Simulation summary

HSE06 run on AgAuBr4 (space group C2/c) finished: calculated Eg (direct) = 1.12 eV
HSE06 run on wurtz-stannite Cu2FeSiS4 finished: calculated Eg (direct) = 2.61 eV
HSE06 run on Ce2CdN2Te2 (space group P42/nmc) finished: calculated Eg (direct) = 1.36 eV
HSE06 run on Cs5TlPo2S (space group Amm2) finished: calculated Eg (direct) = 2.21 eV
HSE06 run on Bi2AcO4I (space group P4/mmm) finished: calculated Eg (direct) = 2.38 eV
HSE06 run on TbInF6 (space group Fm-3m) (remark: 4f levels left out) finished: calculated Eg (direct) = 8.39 eV
HSE06 run on CuAl2Cl7 (space group P-421m) finished: calculated Eg (direct) = 4.53 eV
HSE06 run on MgHgMoO4 (space group F-43m) finished: calculated Eg (direct) = 4.43 eV
HSE06 run on KLiWO4 (space group P63) finished: calculated Eg (direct) = 6.30 eV
HSE06 run on CsKCd2F6 (space group P4/mmm) finished: calculated Eg (direct) = 6.75 eV, crystallographic density Dx = 4.79 g/cm3, energy relative to competing phases = 11 meV per atom
r2SCAN run on ScCoH6 (space group Fm-3m) finished: calculated Eg (direct) = 2.10 eV
r²SCAN+D4 run on WAsOF7 (space group P21/m) finished: calculated Eg (direct) = 4.44 eV